First-principles data

compound	space group	case	theory	remark	result
tetragonal Ba2YTaO6	-	-	HSE06	-	lowest optical phonon at the zone centre (negative if imaginary) 16.67 cm⁻¹
CaCuPN	P4/nmm	-	HSE06	-	lowest optical phonon at the zone centre (negative if imaginary) 131.7 cm⁻¹
AgZnPO4	I-4	-1.6% biaxial strain in the (001) plane	r²SCAN	-	lowest optical phonon at the zone centre (negative if imaginary) 79.65 cm⁻¹; mean electronic relative permittivity 2.903; long-wavelength refractive index (mean over directions) 1.704; birefringence (extraordinary less ordinary index) 0.000
K2NiF4-type Ca2SiO4	-	+2% biaxial strain in the (100) plane	HSE06	-	lowest optical phonon at the zone centre (negative if imaginary) 186.2 cm⁻¹
intermetallic Pt2Ni2CuRu3	Fmmm	+1% biaxial strain in the (001) plane	r²SCAN	-	lowest optical phonon at the zone centre (negative if imaginary) 62.24 cm⁻¹
LiSr2AsO	P4/mmm	-	PBEsol+D3(BJ)	-	lowest optical phonon at the zone centre (negative if imaginary) 76.49 cm⁻¹
intermetallic HfCu3	Pm-3m	on the lattice of VCu3	r²SCAN	-	lowest optical phonon at the zone centre (negative if imaginary) 104.3 cm⁻¹
InAl2As2Sb	Pm	-	GGA-PBEsol	-	lowest optical phonon at the zone centre (negative if imaginary) 26.15 cm⁻¹
Hg5S2SeTe2	C2/m	-	r²SCAN	-	lowest optical phonon at the zone centre (negative if imaginary) -45.92 cm⁻¹
kotulskite (PdTe)	P63/mmc	+0.5% biaxial strain in the (0001) plane	HSE06	-	lowest optical phonon at the zone centre (negative if imaginary) 73.54 cm⁻¹
AgAsS	Pnma	-	GGA-PBEsol	-	lowest optical phonon at the zone centre (negative if imaginary) 21.04 cm⁻¹
Al2PAs	P3m1	+2.4% biaxial strain in the (0001) plane, other dimensions held	PET-OMAD-S (machine-learned potential)	-	lowest optical phonon at the zone centre (negative if imaginary) 85.23 cm⁻¹
MnPt2Ni2	C2/m	-	SevenNet-0 (machine-learned potential)	not the ground state	lowest optical phonon at the zone centre (negative if imaginary) 94.84 cm⁻¹
Y6MoO12 (yttrium molybdenum oxide)	R-3	+3% shear strain between [11-20] and [1-100]	GGA-PBEsol	-	lowest optical phonon at the zone centre (negative if imaginary) 104.9 cm⁻¹; mean electronic relative permittivity 4.918; long-wavelength refractive index (mean over directions) 2.218
K2NiF4-type Rb2MgF4	I4/mmm	+2% uniaxial strain along [100]	r²SCAN	-	lowest optical phonon at the zone centre (negative if imaginary) 82.04 cm⁻¹
intermetallic MgCeSn	I4/mmm	-	r²SCAN	-	lowest optical phonon at the zone centre (negative if imaginary) 63.92 cm⁻¹
AlSb (aluminum antimonide)	-	+1.5% shear strain between [110] and [001]	PET-OMAD-S (machine-learned potential)	-	lowest optical phonon at the zone centre (negative if imaginary) 308.4 cm⁻¹
LiLa2CuO2S2	P-4m2	-1.6% biaxial strain in the (100) plane	r2SCAN+D4	-	lowest optical phonon at the zone centre (negative if imaginary) 77.20 cm⁻¹; mean electronic relative permittivity 5.855; long-wavelength refractive index (mean over directions) 2.420
intermetallic Pt2AgCu3	P4/mmm	-	GGA-PBEsol	-	lowest optical phonon at the zone centre (negative if imaginary) 68.15 cm⁻¹
intermetallic HfZrMoRh	P4mm	-	optB88-vdW	-	lowest optical phonon at the zone centre (negative if imaginary) 90.69 cm⁻¹
Ga2SeS	P3m1	+1% uniaxial strain along [1-100]	rVV10	-	lowest optical phonon at the zone centre (negative if imaginary) 20.78 cm⁻¹
Al4Se3S2	C2/m	on the lattice of In4Se3S2	MACE-MPA-0 (machine-learned potential)	-	lowest optical phonon at the zone centre (negative if imaginary) -98.51 cm⁻¹
CdZn4Te5	R3m	-	HSE06	-	lowest optical phonon at the zone centre (negative if imaginary) 27.13 cm⁻¹
Ti2Zn2InGa	P-6m2	-	PET-OMAD-S (machine-learned potential)	-	lowest optical phonon at the zone centre (negative if imaginary) -38.84 cm⁻¹
MgCd3S3Te	Pmn2_1	-	r2SCAN+D4	-	lowest optical phonon at the zone centre (negative if imaginary) 34.79 cm⁻¹; mean electronic relative permittivity 5.403; long-wavelength refractive index (mean over directions) 2.325
rock-salt ScN	Fm-3m	+3% uniaxial strain along [111]	PET-MAD-S 1.6 (machine-learned potential)	-	lowest optical phonon at the zone centre (negative if imaginary) 341.2 cm⁻¹
GaAl2N3	P63mc	-	GGA-PBEsol	-	lowest optical phonon at the zone centre (negative if imaginary) 88.26 cm⁻¹; mean lattice thermal conductivity at 300 K 147.3 W/(m K); lattice thermal conductivity across the c axis at 300 K 177.3 W/(m K); lattice thermal conductivity along the c axis at 300 K 87.19 W/(m K); mean lattice thermal conductivity at 300 K with a single isotope of each element 154.1 W/(m K)
PbSnSSe	R3m	at 3 GPa	GGA-PBEsol	-	lowest optical phonon at the zone centre (negative if imaginary) 71.52 cm⁻¹
AlBN2	R3m	at 15 GPa	GGA-PBEsol	-	lowest optical phonon at the zone centre (negative if imaginary) 140.7 cm⁻¹; mean lattice thermal conductivity at 300 K 93.22 W/(m K); lattice thermal conductivity across the c axis at 300 K 109.9 W/(m K); mean lattice thermal conductivity at 300 K with a single isotope of each element 95.81 W/(m K)
ScTiP2 (scandium titanium phosphide)	R-3m	at 5 GPa	MACE-MPA-0 (machine-learned potential)	-	lowest optical phonon at the zone centre (negative if imaginary) 186.4 cm⁻¹
MgBi4O8 (magnesium bismuth oxide)	P-1	+2% biaxial strain in the (001) plane	r²SCAN	-	lowest optical phonon at the zone centre (negative if imaginary) 43.43 cm⁻¹
intermetallic Mo2IrRh	P4/mmm	+0.8% biaxial strain in the (001) plane	r²SCAN	-	lowest optical phonon at the zone centre (negative if imaginary) 116.0 cm⁻¹